Within r²SCAN+rVV10, SnS (Cmc21) is found to have an E_f of -0.5 eV per atom. As measured, SnS (Pnma) has a formation enthalpy of -100 kJ/mol (298 K). Within r²SCAN+rVV10, CuTeSeCl (P2_1/c) is found to have an E_f of -0.4 eV per atom. Within DFT-HSE06, Lu6O7S2 (P-3m1) is found to have a computed direct band gap of 4.27 eV. Within DFT-r2SCAN, RbCaSb (P4/nmm) is found to have a calculated density of 3.33 g cm⁻³, an energy relative to competing phases of -109 meV atom⁻¹ and a crystal binding energy relative to isolated atoms of 2.79 eV per atom. S3O4Cl6 (C2) was studied in r²SCAN+D4, where its net magnetization equals 0.0 Bohr magnetons per atom. Within DFT-r2SCAN, Pt2CuZn (R-3m) (NM calculation) is found to have a V/N of 14 A^3/atom. Within DFT-PBE, PrFe2SiC (Cmcm) is found to have a rigidity modulus of 52 GPa and a Young's modulus (Y) of 139 GPa. Within DFT-r2SCAN, LiGdPd2S4 (P42/mmc) is found to have a largest site-resolved magnetic moment of 6.98 μB, a saturation magnetization of 0.00 T and an energy of the lowest non-ferromagnetic order relative to the ferromagnetic state of -2 meV per magnetic atom.